K2Hf3OF12 [R-3m] / r²SCAN / distance to the next valence band: 0.00 eV
ScInSeS [R3m] / r2SCAN+SOC / valence spin splitting: 0.00 meV / conduction spin splitting: 4 meV / conduction spin splitting coefficient α: 0.09 eV Å
LaMgMnSnO6 [Pc] / r2SCAN+U / distance to the next valence band of its spin: 0.79 eV
ZnCr2(SeO3)4 [Pc] / HSE06 / sizes of the largest moments within atomic spheres (Cr): 2.44 μB
double perovskite La2CuRhO6 / r²SCAN / net magnetic moment: 0.20 μB per atom
Sc5TaRu6 [Cmmm] / r²SCAN / interband ε2 (3 eV): 16 / interband ε2 (5 eV): 13
MnFe2Rh [I-4m2] / r²SCAN / nearest neighbours (Fe–Fe): 2.62 Å / nearest neighbours (Mn–Fe): 2.62 Å / nearest neighbours (Mn–Rh): 2.62 Å
C28H12F4I2N2 [P-1] / r2SCAN+rVV10 / hole mass (along a): 1.4 m_e